{"compound": "BaSrNCl", "space_group": "No. 160", "system": "neutral barium vacancy defect, 28-atom cell, μ_i = μ_i(pure element)", "method": "DFT (PBEsol)", "defect formation energy [eV]": 4.03}